First-principles data

With r²SCAN+rVV10, we obtain for the band of the torsion of OH bonded to Si (one mode per cell) at the reacting site before the step O-MoCl4* + SiH4 → O-MoHCl3* + SiH3Cl (earlier: MoCl5 binds at O-H and loses Cl as HCl) on α-cristobalite SiO2(101) with a single-silanol density of 4.9 nm⁻² (1.6 nm² cell) (remark: not checked against measurements) an infrared band strength per cell for out-of-plane polarisation of 5.5 km/mol.